First-principles data

α-MoO3 by r2SCAN+rVV10 => rigidity modulus 49.0 GPa, E-modulus 116 GPa, Poisson ratio (ν) 0.18, ρ_calc 4.83 g/cm3, bulk modulus B 41.1 GPa, universal anisotropy index A^U 2.8 [expt.: density 4.7 g/cm³ (rhombic)]